Within optB86b-vdW, AgBSi (space group P63/mmc) (at 2.5 GPa) is found to have a DOS within ~0.2 eV of EF of 0.150 states/eV per atom.
Within DFT-r2SCAN, SrAl4 (space group I4/mmm) (+3% uniaxial strain parallel to [001]) (remark: doubtful) is found to have a DOS within ~0.2 eV of EF of 0.239 states/eV per atom.
RuCoPdNi (space group Pmmm) (+3% equibiaxial strain in (001), other strain components zero) was studied in DFT-PBE, where its DOS within ~0.2 eV of EF equals 1.208 states/eV per atom, its spin polarisation of the electronic states near the Fermi level equals -29.97 %, its largest local magnetic moment (spin contribution) equals 1.940 μB and its average in-plane stress (tensile positive) equals 10.80 GPa.
Within DFT-r2SCAN, a 2D sheet of FeI2 is found to have a DOS within ~0.2 eV of EF of 0.975 states/eV per atom, a spin polarisation of the electronic states near the Fermi level of -100 % and a largest local magnetic moment (spin contribution) of 3.519 μB.
A sheet of PbSnGeTe4 (+1.6% biaxial strain in its plane) was studied in PW91, where its DOS within ~0.2 eV of EF equals 0.515 states/eV per atom.
Within RPBE, YTiSi (space group P4/nmm) is found to have a DOS within ~0.2 eV of EF of 1.047 states/eV per atom.
PtPd3Ni2Si3 (space group Amm2) (+3% uniaxial strain parallel to [100]) was studied in DFT-PBEsol, where its DOS within ~0.2 eV of EF equals 0.233 states/eV per atom, its E_strained − E_unstrained equals 3.323 meV atom⁻¹ and its stress along the uniaxial loading direction (positive for tension) equals 3.045 GPa.
NaSn2 (space group I4/mmm) was studied in WC, where its DOS within ~0.2 eV of EF equals 0.469 states/eV per atom.
CoNi2Mn (space group P2/m) was studied in DFT-PBEsol, where its DOS within ~0.2 eV of EF equals 1.232 states/eV per atom, its average Fermi velocity equals 2.523 10⁵ m/s, its spin polarisation of the electronic states near the Fermi level equals -9.81 % and its largest local magnetic moment (spin contribution) equals 2.414 μB.
Within DFT-PBE, NbV2Si6 (space group C222) (external pressure of 6 GPa) is found to have a DOS within ~0.2 eV of EF of 0.473 states/eV per atom.
gamma-TiH (space group P42/mmc) (external pressure of 10 GPa) was studied in DFT-PBE, where its DOS within ~0.2 eV of EF equals 0.558 states/eV per atom and its average Fermi velocity equals 2.579 10⁵ m/s.
Within DFT-r2SCAN, Hf2CS2 (space group I4/mmm) (remark: doubtful) is found to have a DOS within ~0.2 eV of EF of 0.047 states/eV per atom.
Within LDA+SOC, VAl3 (space group I4/mmm) (at the lattice parameters of TiAl3) is found to have a DOS within ~0.2 eV of EF of 0.251 states/eV per atom and an average Fermi velocity of 2.006 10⁵ m/s.
Within WC, ZrMoPd6 (space group Pmm2) is found to have a DOS within ~0.2 eV of EF of 0.696 states/eV per atom.
W2CoPt (space group Pmm2) was studied in SCAN, where its DOS within ~0.2 eV of EF equals 0.503 states/eV per atom and its average Fermi velocity equals 5.008 10⁵ m/s.
Within DFT (LDA), Au4C3 (space group R-3m) is found to have a DOS within ~0.2 eV of EF of 0.425 states/eV per atom.